| Compound | Space group | System | Method | Density of states within about 0.2 eV of the Fermi level [states/eV per atom] | Energy relative to the unstrained cell [meV/atom] | Uniaxial stress, positive in tension [GPa] |
|---|---|---|---|---|---|---|
| AlInPt | P4/nmm | +0.75% [100] uniaxial strain | r2SCAN meta-GGA | 0.369 | 0.419 | 0.822 |